{"compound": "(100)-oriented Cu4Au5 surface", "space_group": "#139", "method": "DFT (r2SCAN)", "work function [eV]": 4.87}
{"compound": "(10-1)-oriented MoGeAs surface", "space_group": "#12", "method": "DFT (r2SCAN)", "work function [eV]": 4.69}
{"compound": "CsZnBi", "space_group": "P4/nmm", "system": "(001) surface", "method": "r²SCAN+rVV10", "work function [eV]": 1.75}
{"compound": "(010)-oriented Zr3PbN surface", "space_group": "#63", "method": "DFT (r2SCAN)", "work function [eV]": 4.30}